First-principles data

DFT-LDA predicts that a 2D sheet of 1T-NbTe2 (1-layer) has a cleavage energy of 0.33 J/m2.
SevenNet-0 (machine-learned potential) gives a (100)-oriented surface of barium nickel phosphide BaNi3P2 (#12) (6.6 Å thin film) a surface energy of 0.75 J/m2.
r2SCAN meta-GGA predicts that the (110) surface of TaNb2W3 (P4/mmm) (6.8 Å film) has a mean distance to the nearest neighbour of 2.761 Å, a distance between the film's outermost nuclei of 4.564 Å and a shortest distance between two atoms of 2.737 Å.
LAK gives VNbO4 (C2/c) a largest spin moment on one atom of 1.792 μB.
HSE06 hybrid DFT predicts that Cu4Ge2SeS5 (#1) has an energy of formation of -0.42 eV/atom.
rev-vdW-DF2 predicts that Ta4GeS7 (R3m) (middle pair) (remark: doubtful: it includes the strain energy of another functional's geometry) has an interaction energy of the pair (negative for attraction) of 0.052 eV.
r2SCAN meta-GGA predicts that a neutral native indium interstitial (In_i) in copper indium aluminum oxide Cu2InAlO4 (#51) (supercell size: 32 atoms) has a largest shift of a host atom of 2.011 Å.
r2SCAN meta-GGA gives cadmium substituting for tin (Cd_Sn) (site 1 of 2) in Pd12AgSn3 intermetallic (#123) (sublattice concentration 1/6) a lattice constant a of 4.029 Å, a lattice constant c of 15.63 Å, a mean distance from the doped site to its 12 nearest neighbours of 2.843 Å and a change in volume per atom of -0.181 %.
HSE06 hybrid DFT gives Cd substituting for Cu in Cu2SiS3 (Cmc21) (1 in 12) a computed widest gap near the Fermi level of 0.994 eV, a computed gap between filled and empty levels of 0.943 eV, a net spin moment of the cell of 1 μB and a largest spin moment on one atom of 0.206 μB. Experimentally, undoped Cu2SiS3 (phase not stated) has a band gap of 2.56 eV.
EAM (force field) predicts that a (010)-oriented surface of Ta5W intermetallic (#65) (13.9 Å thin film) has a surface energy of 1.99 J/m2.
HISS predicts that a (100)-oriented surface of indium tungsten oxide In2W3O12 (#60) (13.5 Å thin film) has a computed smallest direct gap of 6.459 eV.
DFT (PBEsol) predicts that gallium substituting for silicon (Ga_Si) in vanadium silicide V3Si (#5) (sublattice concentration 1/8) has a density of states within about 0.4 eV of the Fermi level of 0.913 states/eV per atom.